DFT results

Sr2Ba3CdPb2Te8 (space group C2/m, No. 12)
functional: SevenNet-l3i5 (machine-learned potential)
remark: doubtful: the cell and its end members may not have kept one structure
energy of mixing from SrBa2PbTe4 and SrCd2PbTe4 in the P2/m structure: 22.86 meV/atom